Calculated properties

compound  system  functional  remark  result
isolated slab with 6 metal-atom layers built from bulk P21/c HfO2 in the (001) orientation  ε_xx = ε_yy = +3%, clean slab  one-shot HSE06 on r2SCAN+rVV10 orbitals and geometries  this method missed its lab check; the k-mesh can miss a band edge  mean bulk-based ionization potential (IP) of the top and bottom surfaces 8.29 eV
isolated slab with 6 metal-atom layers built from bulk ferroelectric Pca21 Hf0.5Zr0.5O2 in the (001) orientation  c-axis polarization, alternating hafnium and zirconium planes, uptake of 4 H2O per face, negative face gaining 1 H⁺ from the positive face, both per 26 Å² cell  r2SCAN+rVV10  not checked against measurements; some molecules are loosely bound and turn easily; sensitive to the arrangement of H; the k-mesh can miss a band edge  IP of the P+ surface 6.58 eV; ionization potential of the negatively polarized surface 6.73 eV; electron affinity of the positive polar surface 1.99 eV; electron affinity of the negative polar surface 2.14 eV; computed E_gap (counting any surface states) 4.59 eV